Calculated properties

| Compound | Symmetry | Case | Theory | Result |
|---|---|---|---|---|
| CsRbSn2O3 | R-3m | -0.8% (10-10) biaxial strain | LDA | volume 23.1 Å³ per atom |
| Ti2RhZn | Fm-3m | - | HSE06 | computed band gap 0.00 eV |